First-principles data

* B3 aluminium arsenide: r2SCAN phonon cutoff frequency 11.9 THz, direction-averaged vST 3.29 km/s, orientation-averaged fast shear wave velocity 3.81 km/s, longitudinal speed of sound vL averaged over all directions 6.11 km/s
* zincite (zinc monoxide): PBEsol (partly with r2SCAN force constants) phonon cutoff frequency 16.5 THz, longitudinal speed of sound vL averaged over all directions 5.96 km/s
* 4H-carborundum, 4H-type stacking: PBEsol (partly with r2SCAN force constants) phonon cutoff frequency 28.5 THz, direction-averaged vST 7.06 km/s, orientation-averaged fast shear wave velocity 7.53 km/s, longitudinal speed of sound vL averaged over all directions 12.2 km/s